Crystal, Case, Functional, Calculated band gap [eV], expt.
β-tritin tetranitride(0001), slab thickness = 6.9 Å, HSEsol, 1.2, "bulk Sn3N4 (γ, spinel, Fd-3m): band gap = 1.6 eV (direct, approximate)"